First-principles data

formula	space group	functional	remark	ΔH$_{mix}$ relative to Mg$_2$PtPd$_3$ (Cmmm) and Mg$_2$PtAg$_3$ (Cmmm) [meV per atom]
Mg$_2$PtAg$_2$Pd	Pm	AM05	doubtful: it includes the strain energy of another functional's geometry	-18.47